Simulation summary

Mn2ZrS4 [P4122, No. 91]; r²SCAN; electron density of states mass: 0.24 m_e; effective density of conduction states at 300 K: 3e+18 per cm³; distance to the next conduction band of its spin: 0.49 eV; distance to the conduction bottom of the other spin: 0.45 eV; hole mass: 1.1 m_e; hole density of states mass: 0.74 m_e
Sc3IrPd2Al3 [P-62m, No. 189]; r²SCAN; states at the Fermi level per eV per atom of its element (Sc 3d): 0.90; states at the Fermi level per eV per atom of its element (Ir 5d): 0.26; states at the Fermi level per eV per atom of its element (Pd 4d): 0.14; states at the Fermi level per eV per atom of its element (Al 3p): 0.40
Ca2Cu4Ga5 [Immm, No. 71]; r²SCAN; permittivity at 633 nm (ε1): -6.1; permittivity at 633 nm (ε2): 19
TiO(SO4) [C2/c, No. 15]; r²SCAN with spin–orbit coupling; valence spin splitting: 0.00 meV; valence spin splitting coefficient α: 0.00 eV Å; conduction spin splitting: 0.00 meV; conduction spin splitting coefficient α: 0.00 eV Å